First-principles data

compound	symmetry	case	functional	remark	result
La2RhCuGe4	Amm2	-	AM05	-	N(E) within ~0.2 eV of E_F 0.391 states/eV per atom
wurtzite-derived zinc silicon nitride	-	-	MACE-MPA-0 (machine-learned potential)	-	volume 11 A^3/atom
TiW2Al5	P4/mmm	-	EAM (force field)	-	elastic tensor component C44 34.35 GPa; ν (Hill average) 0.386
AgCu6Ge	P-6m2	-	SevenNet-l3i5 (machine-learned potential)	without LO-TO splitting	ω_max(Γ) 228 cm-1
C8H18N2Te4	C2/m	-	HSE06+D3	-	theoretical lowest direct band-gap energy E_dir 1.817 eV
W3Si2	P4/mbm	-1% biaxial strain in the (001) plane	HISS+SOC	doubtful	N(E) within ~0.2 eV of E_F 0.339 states/eV per atom
cubic Sc3In	-	-	HSEsol	-	N(E) within ~0.2 eV of E_F 1.382 states/eV per atom; Fermi-surface average of v_F 2.678 10⁵ m/s; G_Hill 29.54 GPa; Hill-averaged Young's modulus 77.61 GPa; elastic tensor component C11 93.45 GPa; elastic tensor component C12 57.29 GPa
Ag2CdSiSTe3	P1	P1 configuration, 50% heteroatomic pairs	GGA-PBEsol	-	relative energy vs. the Cm ordering with 67% heteroatomic pairs 3.973 meV atom⁻¹